formula  system  theory  remark  result
amorphous Ga-Zn-O with Ga:Zn = 1:1  O atom (bonded to 1 Ga and 2 Zn; 2.97 Å from the defect) at interstitial H (charge -1; as H on metal; nearest metals Zn at 1.7 Å, Zn at 1.7 Å, Ga at 2.6 Å, Ga at 3.0 Å and Zn at 3.4 Å)  HSE06 on r²SCAN geometries  such values missed their lab check; a learned potential made the glass; the structure isn't a minimum in HSE06; usually not the lowest form at this charge  NQCC C_Q for ¹⁷O 5.55 MHz
Si diffusion along the Σ5 (310)[001] symmetric tilt grain boundary in fcc Al  -  r²SCAN  this method missed its lab check  segregation energy relative to the most stable site in bulk Al (negative = favourable) -0.29 eV
XeF$_{2}$ over fluorinated c-Y$_{2}$O$_{3}$(111) (bixbyite, 3.1 F_br per nm²)  coverage 0.52 × 10¹⁴ cm⁻², molecular state  rev-vdW-DF2//r²SCAN+rVV10  not checked against measurements; at best metastable, as a reacted form is lower in r2SCAN+rVV10  binding energy to the surface (negative if bound) -0.62 eV
OH-terminated amorphous HfO$_{2}$ (6.7 OH nm⁻²)  band of the symmetric Hf-O stretch of O bonded to two Hf (one mode per cell) at the reacting site after the step O-H* + O-HfCl3* → (O)2HfCl2* + HCl (earlier: HfCl4 binds at O-H and loses Cl as HCl), lateral cell size 1.2 nm²  r²SCAN+rVV10  one small patch, and a learned potential made the glass; the product may have lower forms  mean bond distance of the stretching bonds 1.963 Å; bond-projected interatomic force constant in Cartesian coordinates 16.0 eV/Å²; participation of the named motion in the band 70 %